Calculated properties

[r²SCAN] TiZr3 (space group Pm-3m): volume = 21.8 Å³/atom
[SCAN+rVV10] trigonal Mo₄S₃Se₂Te₃ (space group P3m1, No. 156): formation energy = -0.60 eV/atom
[PBEsol] cubic NbInF₆ (space group Fm3̄m, No. 225) (remark: without LO-TO splitting): highest zone-center phonon = 658 cm-1
[PBEsol] CsMgH2F (space group P4/mmm): volume = 14.8 Å³/atom
[MACE-MPA-0 (machine-learned potential)] rhombohedral ZnCd₂CaSe₄ (space group R3m, No. 160) (remark: without LO-TO splitting): highest zone-center phonon = 235 cm-1
[PBEsol] trigonal Al₄PAsSb₂ (space group P3m1, No. 156) (remark: without LO-TO splitting): highest zone-center phonon = 420 cm-1
[MACE-MPA-0 (machine-learned potential)] monoclinic NbCrSr₂O₆ (space group C2/m, No. 12), external pressure of 2 GPa (remark: not the ground state): volume = 12.7 Å³/atom
[PET-OMat-S (machine-learned potential)] rhombohedral SnGe₃Si₂N₈ (space group R3m, No. 160): shear modulus (Hill average) = 154.1 GPa, Young's modulus (Hill average) = 376.1 GPa, elastic constant C11 = 472.8 GPa, elastic constant C12 = 130.9 GPa, elastic constant C13 = 72.07 GPa, elastic constant C33 = 520.2 GPa